{"formula": "Th2Rh2Cd", "sg": "P4/mbm", "xc": "rev-vdW-DF2", "atomic volume [Å³ per atom]": 22.5}
{"formula": "MgHgTe2", "sg": "R3m", "xc": "G0W0 with spin-orbit coupling", "calculated energy gap [eV]": 0.88}
{"formula": "neodymium metaphosphate (NdP3O9)", "sg": "C2221", "xc": "DFT (r2SCAN)", "remark": "4f moments left out", "net magnetization [Bohr magnetons per atom]": 0.00}
{"formula": "Pb3GeTe4", "sg": "P4/mmm", "xc": "r²SCAN+rVV10", "crystal density [g/cm^3]": 7.69, "ΔE vs. competing phases [meV/atom]": 55, "cohesive energy of the solid [eV atom⁻¹]": 3.23}
{"formula": "Cu2GaBSe4", "sg": "I-4", "xc": "hybrid DFT (HSE06)", "calculated minimum direct band gap [eV]": 2.12, "crystal density [g/cm^3]": 5.57, "ΔE vs. competing phases [meV/atom]": 9}
{"formula": "LiPd6Al", "sg": "P4/mmm", "xc": "DFT (r2SCAN)", "net magnetization [Bohr magnetons per atom]": 0.00}
{"formula": "AuCrO4", "sg": "P-1", "xc": "r²SCAN+U", "thermal-conductivity-weighted median phonon mean free path Λ_50 at room temperature (Boltzmann transport, r2SCAN with Hubbard U) [nm]": 62.4, "four-phonon scattering fraction for heat-carrying modes at room temperature from the Boltzmann transport equation with r2SCAN+U [%]": 4.2, "fraction of bulk lattice thermal conductivity retained at a grain size of 50 nm (300 K, r2SCAN+U) [%]": 45.7}
{"formula": "MgBeSn2As4", "sg": "I-4", "xc": "Boltzmann equation in r²SCAN+rVV10", "wave-like tunneling fraction of the lattice thermal conductivity at room temperature from the Boltzmann transport equation with r2SCAN [%]": 0.00, "ratio of κ_L in the most conductive direction to that in the least conductive at room temperature (Boltzmann transport, r²SCAN)": 1.10, "lattice thermal conductivity along the least conductive direction at room temperature (BTE, r2SCAN) [W m⁻¹ K⁻¹]": 14.95, "average frequency-normalised phonon linewidth at room temperature (Boltzmann transport, r2SCAN) [%]": 0.60, "isotropic average of the lattice thermal conductivity tensor at room temperature (Boltzmann transport, r2SCAN meta-GGA) [W m⁻¹ K⁻¹]": 15.96, "average lattice thermal conductivity at room temperature for a grain size of 20 nm (r2SCAN+rVV10) [W m⁻¹ K⁻¹]": 2.73}
{"formula": "inverse spinel NFO", "sg": "Imma", "case": "gap: HSE06, wavelength: 589, thickness: 500", "xc": "r²SCAN+U with independent particles and HSE06's gap, where absorption reaches 1 per μm", "remark": "by direct transitions alone, 0.56 eV above the indirect gap", "absorption onset (α = 1 μm⁻¹) [eV]": 3.15}
{"formula": "As16S17", "sg": "P1", "xc": "DD-r²SCANH with spin-orbit coupling", "bandgap difference (lowest direct − fundamental, DD-r2SCANH) [eV]": 0.00}
{"formula": "Cu2CoSiO5", "sg": "C2/m", "xc": "PBEsol+U", "dn_avg/dP [10⁻³ per GPa]": -0.07, "maximum stress-optic constant C [per TPa]": 19.43, "maximum M_2 (longitudinal acoustic mode) [10⁻¹⁵ s³/kg]": 2.34, "highest value of the Brillouin figure n⁷p²/(ρv) [10⁻⁹ m² s/kg]": 95.4}
{"formula": "TiFeCoAl", "sg": "F-43m", "case": "(110) surface, no spin", "xc": "DFT (r2SCAN)", "E_vac − E_F [eV]": 4.54}